## CaTeF<sub>6</sub> (Fm-3m, No. 225)
HSE06 results
calculated E<sub>g</sub>^dir: 5.75 eV
bandgap calculated with spin–orbit coupling (SOC): 5.41 eV
calculated minimum vertical band gap in the presence of SOC: 5.41 eV

## V<sub>6</sub>Zn (R-3, No. 148)
r2SCAN results
d(log moment)/d(log volume): 8.12
bulk modulus: 140 GPa

## PdCuAl<sub>3</sub> (P3m1, No. 156)
r2SCAN results
shear modulus of elasticity: 77.5 GPa
Young's modulus E: 193 GPa
Poisson ratio: 0.25
mass per unit volume: 5.45 g cm⁻³
bulk modulus: 128 GPa
universal elastic anisotropy (A<sub>U</sub>): 0.17

## Ta<sub>2</sub>Nb<sub>5</sub> (R-3m, No. 166)
r2SCAN results
E<sub>f</sub>: 0.00 eV atom⁻¹

## skutterudite CeRu4P12
r2SCAN results
mean Bader basin volume V<sub>Bader</sub> of Ce: 18.6 Å^3
mean Bader basin volume V<sub>Bader</sub> of Ru: 14.9 Å^3
mean Bader basin volume V<sub>Bader</sub> of P: 15.3 Å^3

## Li<sub>2</sub>PuMo<sub>2</sub>O<sub>10</sub> (P-1, No. 2)
r2SCAN results
magnetisation μ<sub>0M</sub>: 0.10 T

## Fe-cordierite (Fe<sub>2</sub>Al<sub>4</sub>Si<sub>5</sub>O<sub>18</sub>)
r2SCAN+U results
principal EFG component V<sub>zz</sub> at the Fe site: 16.8 ×10²¹ V/m²
electric field gradient asymmetry η at the iron nucleus: 0.53

## Lu6Ge4O17 (P2/c)
r2SCAN results
K/μ: 2.41
v<sub>l</sub>: 5.10 km/s
speed of sound (transverse waves): 2.64 km/s
v<sub>m</sub>: 2.95 km/s
θ<sub>D</sub>: 369 K
κ<sub>L</sub>,min: 1.0 W/m-K